Computed values

Formula  Space group  Functional  Result
tetragonal Ag1 Cu1 Mg1  P4/nmm  DFT-PBEsol  elastic stiffness coefficient c33 103.0 GPa; elastic stiffness coefficient c44 69.05 GPa; isotropic Poisson ratio (VRH) 0.290; longitudinal wave velocity of the polycrystalline aggregate 4.546 km/s; transverse acoustic velocity vT in polycrystalline form 2.470 km/s; Debye temperature from elastic constants 329.0 K
Cs2LiIrBr6  P-3m1  DFT-PBEsol  elastic stiffness coefficient c33 22.65 GPa; elastic stiffness coefficient c44 2.43 GPa; isotropic Poisson ratio (VRH) 0.287